{"compound": "monoclinic HfO2", "space_group": "P21/c", "system": "In on Hf's site next to a vacancy of O", "method": "r2SCAN", "pairing energy for (In_Hf-V_O)^{•} from In_Hf′ + V_O^{••} (energy released on pairing) [eV]": 1.01, "pairing energy for (In_Hf-V_O)′ from In_Hf′ + V_O^{×} (energy released on pairing) [eV]": 1.66, "pairing energy for (In_Hf-V_O)′′ from In_Hf′ + V_O′ (energy released on pairing) [eV]": 1.50, "pairing energy for (In_Hf-V_O)′′′ from In_Hf′ + V_O′′ (energy released on pairing) [eV]": 1.39}